compound	symmetry	functional	density of states within about 0.2 eV of the Fermi level [states/eV per atom]	spin polarisation near the Fermi level [%]	largest spin moment on one atom [μB]	orbital moment of the most magnetic element [μB]
CrFe2AuN	P4/mmm, tetragonal	PBEsol	0.996	-35.57	2.237	0.055